First-principles data

With EAM (force field), we obtain for FePtNi (P3m1) (-0.8% biaxial strain in the (11-20) plane) an energy relative to the unstrained cell of 1.278 meV/atom and a mean in-plane stress, positive in tension of -2.098 GPa.